Ca6Cu16Al7 [Fm-3m] / r2SCAN / theoretical density: 5.09 g/cm³ / formation energy with respect to competing phases: 20 meV/atom / crystal binding energy relative to isolated atoms: 3.69 eV/atom / DOS at E_F: 0.41 per eV per atom
TlSe-type thallium indium sulfide / HSE06 / net magnetic moment μ: 0.00 μ_B/atom
defect pyrochlore silver metaantimonate, (210) face / r2SCAN (remark: may be polar) / surface energy per unit area: 1.30 J/m^2
LiNi2MnO4 [Cmmm] / r2SCAN+U / O₂ evolution overvoltage: 0.79 V / ΔG_O* − ΔG_OH*: 2.02 eV / OH adsorption free energy: 0.96 eV
scandium oxyiodide [Pmmn] / rev-vdW-DF2 / theoretical density: 4.52 g/cm³ / formation energy with respect to competing phases: 21 meV/atom
BaO [P63/mmc], Cs on Ba's site / r2SCAN, against HSE06's band edges / dopant acceptor ionization energy E_A − E_V: 0.68 eV / energy separation between the deepest defect level and the nearest band edge: 0.68 eV
Y3SbSe3 [I4_132] / r2SCAN+rVV10 / compression modulus: 52 GPa
NaInSe2 [R-3m], As substituting for Se / r2SCAN+rVV10, against HSE06's band edges / position of the defect's donor level below E_CBM: 1.09 eV / energy of the defect's acceptor level (E_VBM = 0): 0.76 eV / energy separation between the deepest defect level and the nearest band edge: 0.76 eV / acceptor-related photoluminescence band maximum ħω_max: 0.66 eV / classical capture barrier: 0.26 eV